- HfO₆Pb₂Zr (P4mm), +1.6% (110) biaxial strain: LAK theoretical electronic band gap 2.8 eV
- Fe₂Mn₂Ni₅Pt (P4mm), uniaxially strained by +0.5% along [001]: r2SCAN+rVV10 theoretical electronic band gap 0.0 eV